DFT results

gaseous HfEt(NMe2), name: (dimethylamido)(ethyl)hafnium / ωB97M-V//ωB97X-D3(BJ) (remark: more diffuse functions might bind the anion more) / Hf-centred 5d character of the orbital holding the additional electron in the structurally relaxed anion 89 % / weight of the relaxed anion's excess-electron orbital outside the span of the occupied free-atom shells 9 % / r_rms of the extra electron's orbital in the relaxed anion 1.8 Å
gaseous Hf(MeCp)(NMe2), name: (dimethylamido)(methylcyclopentadienyl)hafnium / ωB97M-V//ωB97X-D3(BJ) / Hf-centred 5d character of the orbital holding the additional electron in the structurally relaxed anion 76 % / C-centred 2p character of the orbital holding the additional electron in the structurally relaxed anion 13 % / Hf-centred 6s character of the orbital holding the additional electron in the structurally relaxed anion 6 % / r_rms of the extra electron's orbital in the relaxed anion 1.9 Å
gaseous HfCp(OMe)3, name: (cyclopentadienyl)trimethoxohafnium / ωB97M-V//ωB97X-D3(BJ) (remark: the ion is at best metastable) / Hf-centred 5d character of the orbital holding the additional electron in the structurally relaxed anion 59 % / Hf-centred 6s character of the orbital holding the additional electron in the structurally relaxed anion 23 % / C-centred 2p character of the orbital holding the additional electron in the structurally relaxed anion 7 % / O-centred 2p character of the orbital holding the additional electron in the structurally relaxed anion 6 % / r_rms of the extra electron's orbital in the relaxed anion 2.0 Å
gaseous HfCl2I, name: dichloroiodohafnium / ωB97M-V//ωB97X-D3(BJ) / Hf-centred 5d character of the orbital holding the additional electron in the structurally relaxed anion 56 % / Hf-centred 6s character of the orbital holding the additional electron in the structurally relaxed anion 38 % / weight of the relaxed anion's excess-electron orbital outside the span of the occupied free-atom shells 6 % / r_rms of the extra electron's orbital in the relaxed anion 2.0 Å
gaseous HfCl4(NHMe2), name: tetrachloro(dimethylamine)hafnium / ωB97M-V//ωB97X-D3(BJ) / Hf-centred 5d character of the orbital holding the additional electron in the structurally relaxed anion 64 % / Hf-centred 6s character of the orbital holding the additional electron in the structurally relaxed anion 13 % / Cl-centred 3p character of the orbital holding the additional electron in the structurally relaxed anion 10 % / weight of the relaxed anion's excess-electron orbital outside the span of the occupied free-atom shells 12 % / r_rms of the extra electron's orbital in the relaxed anion 1.8 Å
gaseous HfCl4(AsH3), name: (arsine)tetrachlorohafnium / ωB97M-V//ωB97X-D3(BJ) / Hf-centred 5d character of the orbital holding the additional electron in the structurally relaxed anion 56 % / Cl-centred 3p character of the orbital holding the additional electron in the structurally relaxed anion 12 % / H-centred 1s character of the orbital holding the additional electron in the structurally relaxed anion 7 % / Hf-centred 6s character of the orbital holding the additional electron in the structurally relaxed anion 7 % / weight of the relaxed anion's excess-electron orbital outside the span of the occupied free-atom shells 13 % / r_rms of the extra electron's orbital in the relaxed anion 2.0 Å
gaseous Hf(SH)4, name: tetrakis(sulfanyl)hafnium / ωB97M-V//ωB97X-D3(BJ) / Hf-centred 5d character of the orbital holding the additional electron in the structurally relaxed anion 74 % / H-centred 1s character of the orbital holding the additional electron in the structurally relaxed anion 12 % / weight of the relaxed anion's excess-electron orbital outside the span of the occupied free-atom shells 11 % / r_rms of the extra electron's orbital in the relaxed anion 1.8 Å
gaseous Hf(GeH3)Cl3, name: trichloro(germyl)hafnium / ωB97M-V//ωB97X-D3(BJ) / Hf-centred 5d character of the orbital holding the additional electron in the structurally relaxed anion 68 % / Hf-centred 6s character of the orbital holding the additional electron in the structurally relaxed anion 11 % / Cl-centred 3p character of the orbital holding the additional electron in the structurally relaxed anion 8 % / weight of the relaxed anion's excess-electron orbital outside the span of the occupied free-atom shells 10 % / r_rms of the extra electron's orbital in the relaxed anion 1.8 Å
gaseous Hf(OiPr)4, name: tetraisopropoxohafnium / ωB97M-V//ωB97X-D3(BJ) (remark: the ion is at best metastable) / Hf-centred 5d character of the orbital holding the additional electron in the structurally relaxed anion 52 % / Hf-centred 6s character of the orbital holding the additional electron in the structurally relaxed anion 35 % / weight of the relaxed anion's excess-electron orbital outside the span of the occupied free-atom shells 7 % / r_rms of the extra electron's orbital in the relaxed anion 1.9 Å
gaseous HfF2Cl2, name: dichlorodifluorohafnium / ωB97M-V//ωB97X-D3(BJ) / Hf-centred 5d character of the orbital holding the additional electron in the structurally relaxed anion 55 % / Hf-centred 6s character of the orbital holding the additional electron in the structurally relaxed anion 31 % / Cl-centred 3p character of the orbital holding the additional electron in the structurally relaxed anion 5 % / weight of the relaxed anion's excess-electron orbital outside the span of the occupied free-atom shells 7 % / r_rms of the extra electron's orbital in the relaxed anion 1.8 Å
gaseous Hf(NMe2)2, name: bis(dimethylamido)hafnium / ωB97M-V//ωB97X-D3(BJ) (remark: more diffuse functions might bind the anion more; the ion is at best metastable) / Hf-centred 5d character of the orbital holding the additional electron in the structurally relaxed anion 93 % / weight of the relaxed anion's excess-electron orbital outside the span of the occupied free-atom shells 6 % / r_rms of the extra electron's orbital in the relaxed anion 1.8 Å
gaseous HfCpCl, name: chloro(cyclopentadienyl)hafnium / ωB97M-V//ωB97X-D3(BJ) / Hf-centred 5d character of the orbital holding the additional electron in the structurally relaxed anion 75 % / C-centred 2p character of the orbital holding the additional electron in the structurally relaxed anion 12 % / Hf-centred 6s character of the orbital holding the additional electron in the structurally relaxed anion 8 % / weight of the relaxed anion's excess-electron orbital outside the span of the occupied free-atom shells 5 % / r_rms of the extra electron's orbital in the relaxed anion 1.8 Å
gaseous HfCp2H2, name: bis(cyclopentadienyl)dihydridohafnium / ωB97M-V//ωB97X-D3(BJ) / Hf-centred 5d character of the orbital holding the additional electron in the structurally relaxed anion 64 % / C-centred 2p character of the orbital holding the additional electron in the structurally relaxed anion 30 % / weight of the relaxed anion's excess-electron orbital outside the span of the occupied free-atom shells 5 % / r_rms of the extra electron's orbital in the relaxed anion 2.1 Å
gaseous HfCpMe, name: (cyclopentadienyl)(methyl)hafnium / ωB97M-V//ωB97X-D3(BJ) / Hf-centred 5d character of the orbital holding the additional electron in the structurally relaxed anion 76 % / C-centred 2p character of the orbital holding the additional electron in the structurally relaxed anion 12 % / Hf-centred 6s character of the orbital holding the additional electron in the structurally relaxed anion 7 % / r_rms of the extra electron's orbital in the relaxed anion 1.9 Å
gaseous HfCl(OMe), name: chloro(methoxo)hafnium / ωB97M-V//ωB97X-D3(BJ) / Hf-centred 5d character of the orbital holding the additional electron in the structurally relaxed anion 94 % / weight of the relaxed anion's excess-electron orbital outside the span of the occupied free-atom shells 5 % / r_rms of the extra electron's orbital in the relaxed anion 1.6 Å
gaseous HfBr(NMe2), name: bromo(dimethylamido)hafnium / ωB97M-V//ωB97X-D3(BJ) / Hf-centred 5d character of the orbital holding the additional electron in the structurally relaxed anion 92 % / weight of the relaxed anion's excess-electron orbital outside the span of the occupied free-atom shells 6 % / r_rms of the extra electron's orbital in the relaxed anion 1.6 Å
gaseous HfCl2(OH)2, name: dichlorodihydroxohafnium / ωB97M-V//ωB97X-D3(BJ) / Hf-centred 5d character of the orbital holding the additional electron in the structurally relaxed anion 56 % / Hf-centred 6s character of the orbital holding the additional electron in the structurally relaxed anion 32 % / weight of the relaxed anion's excess-electron orbital outside the span of the occupied free-atom shells 6 % / r_rms of the extra electron's orbital in the relaxed anion 1.8 Å
gaseous HfCl2, name: hafnium dichloride / ωB97M-V//ωB97X-D3(BJ) / Hf-centred 5d character of the orbital holding the additional electron in the structurally relaxed anion 90 % / Hf-centred 6s character of the orbital holding the additional electron in the structurally relaxed anion 4 % / weight of the relaxed anion's excess-electron orbital outside the span of the occupied free-atom shells 6 % / r_rms of the extra electron's orbital in the relaxed anion 1.5 Å